## CaLa2Ir (R-3m)
PET-OMat-S (machine-learned potential) results
formation energy: -0.44 eV/atom

## MoVNb2 (#225)
SevenNet-0 (machine-learned potential) results
formation energy: -0.07 eV/atom

## NiSrCl6 (#166)
r2SCAN meta-GGA results
direction-averaged hole mass mh (harmonic mean): 1.715 m_0

## VH (Cccm), on the lattice of TaH
vdW-DF3-opt2 results
DOS near EF (about ±0.2 eV): 0.497 states/eV per atom
average electron speed at the Fermi level: 3.108 10⁵ m/s

## NaFe2IO6 (R3)
HSE06 hybrid DFT results
V/N: 12.1 Å3/atom

## HgGe2Sn2Te5 (Imm2)
DFT-LDA results
DOS near EF (about ±0.2 eV): 0.283 states/eV per atom

## Ni5Cr (#123)
MEAM (force field) results
bulk modulus: 185 GPa

## beryllium selenide (#164)
HSE06+D3(BJ) results
calculated VBM–CBM gap: 3.80 eV
expt.: BeSe (F-43m): band gap = 4.2 eV